Calculated properties

r2SCAN+rVV10 gives the 6-cation-layer α-Al2O3(11-20) slab (corundum, R-3c) in vacuum (clean surfaces, biaxial strain ε = +2%, indices of the 4.8 × 4.8 × 13.0 Å bulk cell) (remark: not checked against measurements) a bulk in-plane stress parallel to the 5.22 Å cell axis at the film's strain (negative if compressive) of 11.04 GPa, an in-plane stress perpendicular to the 5.22 Å cell edge in the bulk crystal at the same strain (tensile positive) of 9.28 GPa, an absolute value of the bulk shear stress τxy at the film's strain (x along the 5.22 Å lattice vector, z along the film normal) of 0.08 GPa, a surface stress f along the 5.22 Å cell axis (f > 0 for tension) of -0.25 N/m, an in-plane surface stress normal to the 5.22 Å lattice vector (positive = tensile) of 3.27 N/m and an unsigned shear surface stress along the cell's 5.22 Å side of 1.88 N/m.